{"compound": "Ca4Al3Si", "space_group": "Pmm2", "system": "zinc replacing silicon (ZnSi), 1 out of 4", "method": "DFT-PBEsol", "energy of substitution [eV]": 0.77}
{"compound": "ZrSi2", "space_group": "C2/c", "system": "cadmium replacing zirconium (CdZr), 1 out of 10", "method": "r2SCAN+rVV10", "density of states within about 0.4 eV of the Fermi energy [states/eV per atom]": 0.217}
{"compound": "GeSiCSn", "space_group": "I2_12_12_1", "system": "neutral silicon-on-carbon antisite (SiC), 32 atoms per supercell, pure elements as reference", "method": "DFT-r2SCAN", "formation enthalpy [eV]": 0.05}
{"compound": "V3Mo4", "space_group": "I4/mmm", "system": "(100) surface, 4.6 Å film", "method": "DFT-HSE06", "remark": "doubtful: it includes the strain energy of another functional's geometry", "surface energy σ [J/m²]": 3.53}
{"compound": "D03 Cu3Al", "system": "palladium replacing aluminum (PdAl), 12.5% Pd doping", "method": "DFT-r2SCAN", "lattice parameter a [Å]": 5.789, "average distance from the dopant site to its 8 nearest neighbors [Å]": 2.544, "ΔV_atom/V_atom [%]": 0.372}
{"compound": "HfTiS4", "space_group": "C2/m", "system": "sheet, 4 layers", "method": "HSE06+D3", "cleavage energy [J/m²]": 0.28}
{"compound": "RbBeI3(001)", "space_group": "C2/m", "system": "film thickness 6.0 Å", "method": "DFT-r2SCAN", "ionization potential [eV]": 6.07}
{"compound": "Sc2CrSbO8", "space_group": "Cmmm", "system": "hafnium replacing scandium (HfSc), 1 out of 8", "method": "N12", "M_tot per cell [μB]": 5.002, "maximum atom-resolved spin moment [μB]": 1.473}
{"compound": "CrIr3", "space_group": "Pmmn", "method": "DFT-PBEsol", "Debye temperature from elastic constants [K]": 449.3}
{"compound": "Ti4CrGa3(100)", "space_group": "I4/mmm", "system": "film thickness 4.3 Å", "method": "DFT-r2SCAN", "surface energy σ [J/m²]": 1.81}
{"compound": "HfZrNi2Ge4", "space_group": "P4mm", "system": "yttrium replacing zirconium (YZr), 1 out of 4", "method": "MACE-MPA-0 (machine-learned potential)", "energy of substitution [eV]": 0.19}
{"compound": "Rh5PdSe8", "space_group": "I-4m2", "system": "neutral selenium-on-rhodium antisite (SeRh) (4-fold site), 28 atoms per supercell, pure elements as reference", "method": "PET-OMAD-S (machine-learned potential)", "formation enthalpy [eV]": 1.37}
{"compound": "YCu4Zn2(100)", "space_group": "I4/mmm", "system": "film thickness 6.4 Å", "method": "vdW-DF-cx", "density of states within about 0.2 eV of the Fermi energy [states/eV per atom]": 0.426}
{"compound": "ZrSnS4", "space_group": "Cm", "method": "rev-vdW-DF2", "cell volume per atom [A^3/atom]": 23.1}
{"compound": "La5AgZn4", "system": "thin film exposing the (110) face, ~8 Å thick", "method": "DFT-PBEsol", "calculated bandgap energy [eV]": 0.00}
{"compound": "Heusler TiPd2Sn", "method": "r2SCAN+D3(BJ)", "cell volume per atom [A^3/atom]": 16.2}